tetragonal O2Zr, +1.2% isotropic strain within the (001) plane
functional: CHGNet 0.3.0 (machine-learned potential)
total energy per atom referenced to zero strain: 4.650 meV/atom
average in-plane normal stress (+ tensile, − compressive): 5.335 GPa

HfPtSe4 (space group No. 12), -2% isotropic strain within the (100) plane
functional: rev-vdW-DF2
total energy per atom referenced to zero strain: 6.549 meV/atom
average in-plane normal stress (+ tensile, − compressive): -2.225 GPa

InAlPSb (space group Pmm2), +2.25% uniaxial strain along [100], other dimensions held
functional: PBEsol
total energy per atom referenced to zero strain: 4.380 meV/atom
uniaxial stress (tension positive): 2.287 GPa

Al2As3BiGa2 (space group No. 6), +1.5% isotropic strain within the (001) plane
functional: PET-OMat-S (machine-learned potential)
total energy per atom referenced to zero strain: 4.279 meV/atom
average in-plane normal stress (+ tensile, − compressive): 1.731 GPa

ordered W0.6Mo0.4N (space group No. 38), +0.8% isotropic strain within the (100) plane
functional: PBEsol
remark: doubtful
total energy per atom referenced to zero strain: 2.452 meV/atom

AgO5SeV (space group No. 57), +1.5% isotropic strain within the (100) plane
functional: MACE-MPA-0 (machine-learned potential)
total energy per atom referenced to zero strain: 2.299 meV/atom
average in-plane normal stress (+ tensile, − compressive): 1.674 GPa

β-AlCo, -2% isotropic strain within the (001) plane
functional: EAM (force field)
total energy per atom referenced to zero strain: -5.330 meV/atom
average in-plane normal stress (+ tensile, − compressive): 6.417 GPa

ordered Ta0.5Nb0.5N (space group No. 6), +1% isotropic strain within the (001) plane
functional: PET-OMAD-S (machine-learned potential)
total energy per atom referenced to zero strain: 4.358 meV/atom
average in-plane normal stress (+ tensile, − compressive): 6.485 GPa

N2SiZn (space group No. 166), -3% isotropic strain within the (0001) plane
functional: SevenNet-l3i5 (machine-learned potential)
total energy per atom referenced to zero strain: 37.32 meV/atom
average in-plane normal stress (+ tensile, − compressive): -23.93 GPa

GeMgN2 (space group No. 160), +1.5% equibiaxial strain in (0001), other strain components zero
functional: PBEsol
total energy per atom referenced to zero strain: 5.645 meV/atom
average in-plane normal stress (+ tensile, − compressive): 5.000 GPa

ordered Hf0.25Zr0.75Se2 (space group No. 12), -1.2% [100] uniaxial strain
functional: PET-OMat-S (machine-learned potential)
total energy per atom referenced to zero strain: 0.671 meV/atom
uniaxial stress (tension positive): -0.689 GPa

MgSc4CdAl2 (space group R-3m), -1% biaxial strain in the (10-10) plane
functional: PET-OMat-S (machine-learned potential)
total energy per atom referenced to zero strain: 1.780 meV/atom
average in-plane normal stress (+ tensile, − compressive): -1.386 GPa

ordered CdSe0.5Te0.5 (space group No. 160), +2% equibiaxial strain in (0001), other strain components zero
functional: Stillinger-Weber (force field)
total energy per atom referenced to zero strain: 8.479 meV/atom
average in-plane normal stress (+ tensile, − compressive): 2.140 GPa

orthorhombic FeS2, ε = +1.6% along [001], all other strain components zero
functional: PBE
total energy per atom referenced to zero strain: 3.259 meV/atom
uniaxial stress (tension positive): 4.731 GPa

GeSiW (space group No. 153), -1.5% [0001] uniaxial strain
functional: r2SCAN
total energy per atom referenced to zero strain: 3.251 meV/atom
uniaxial stress (tension positive): -5.002 GPa

B2 AlRu, -1% isotropic strain within the (111) plane
functional: CHGNet 0.3.0 (machine-learned potential)
total energy per atom referenced to zero strain: 1.688 meV/atom
average in-plane normal stress (+ tensile, − compressive): -2.029 GPa

ice VIII (H2O), +1% equibiaxial strain in (001), other strain components zero
functional: revPBE+D3
total energy per atom referenced to zero strain: 0.307 meV/atom
average in-plane normal stress (+ tensile, − compressive): 0.848 GPa

ordered Ga0.2Al0.8As (space group No. 8), -3% [001] uniaxial strain
functional: GFN1-xTB (tight binding)
total energy per atom referenced to zero strain: 6.002 meV/atom
uniaxial stress (tension positive): -2.857 GPa

cubic BaO3Ti (space group No. 221), -1% isotropic strain within the (111) plane
functional: rigid-ion Morse (force field)
total energy per atom referenced to zero strain: 3.115 meV/atom
average in-plane normal stress (+ tensile, − compressive): -3.963 GPa

Ge2PbSi (space group No. 156), -0.75% [0001] uniaxial strain
functional: SevenNet-0 (machine-learned potential)
total energy per atom referenced to zero strain: 0.181 meV/atom
uniaxial stress (tension positive): -0.271 GPa

rock-salt SnP (space group Fm-3m), -4.5% uniaxial strain along [001]
functional: vdW-DF2
remark: doubtful
total energy per atom referenced to zero strain: 17.72 meV/atom

ordered Mg0.75Zn0.25O (space group No. 65), -3% isotropic strain within the (001) plane
functional: PBEsol+D3(BJ)
total energy per atom referenced to zero strain: 21.00 meV/atom
average in-plane normal stress (+ tensile, − compressive): -12.41 GPa

GaLiS4V (space group No. 74), +3% equibiaxial strain in (100), other strain components zero
functional: SevenNet-l3i5 (machine-learned potential)
total energy per atom referenced to zero strain: 13.58 meV/atom
average in-plane normal stress (+ tensile, − compressive): 3.576 GPa

zinc-blende CdSe (space group F-43m), -1% uniaxial strain along [110]
functional: LDA
total energy per atom referenced to zero strain: 0.442 meV/atom
uniaxial stress (tension positive): -0.444 GPa